La2SnSb2Se3 (space group P4/nmm, no. 129) / PBEsol / density 6.75 g cm⁻³ / energy relative to competing phases 28 meV atom⁻¹ / N(EF) 0.16 per eV per atom
Ca2Cd2ZrSi3O12 (space group I41/acd, no. 142) / r²SCAN / magnetization M 0.00 μ_B/atom
La4IrCu2Si3HCl (space group P3m1, no. 156) / r²SCAN / bulk modulus B 75 GPa
EuInCl3 (space group Cmcm) / r2SCAN+rVV10 / density 4.20 g cm⁻³ / energy relative to competing phases 84 meV atom⁻¹ / cohesive energy (E_coh) 3.84 eV/atom
Fe2Pd2Pt (space group I4/mmm, no. 139) / r²SCAN / maximum local moment m_max 3.31 μB / magnetisation μ0M 1.22 T / unsigned degree of spin polarisation at EF 56 % / E(lowest non-FM order) − E(FM) 18 meV per magnetic atom
La2Ni2Ga (space group Immm, no. 71), (1 1 0) facet, spin-restricted / r²SCAN / vacuum work function 2.34 eV
TaNb38O40 (space group P4, no. 75), neutral vacancy on the oxygen sublattice (VO) / r²SCAN / vacancy-induced change in total magnetic moment 0.00 μB
Ir7As5Te3Se8 (space group R3, no. 146) / r2SCAN+rVV10 / volume 19.3 Å^3/atom
Y7Sc4AlN12 (space group Pm, no. 6) / r2SCANh / ΔEf -1.88 eV/atom
Na3SF (space group Pm-3m, no. 221) / r²SCAN / magnetization M 0.00 μ_B/atom
Nb4SbO8(PO4)3 (space group P-4, no. 81) / rev-vdW-DF2 / density 4.36 g cm⁻³ / energy relative to competing phases 58 meV atom⁻¹
ordered Mg0.25Zn0.75Se (space group P-43m, no. 215) / r2SCAN+rVV10 / ΔEf -0.97 eV/atom
MgNi2O3 (space group P4/mmm) / r2SCAN+U / maximum local moment m_max 1.66 μB / magnetisation μ0M 0.00 T / E(lowest non-FM order) − E(FM) -117 meV per magnetic atom
Ba3MgSi2O8 (space group P-3, no. 147), (10-10) facet / r²SCAN / surface energy 0.89 J/m2
Pr2Ti2O5S2 (space group I4/mmm) / r²SCAN / modulus of elasticity in shear 59 GPa / Young's modulus of elasticity 155 GPa
ZnB12C2 (space group Imma, no. 74) / HSE06 / computed bandgap 1.77 eV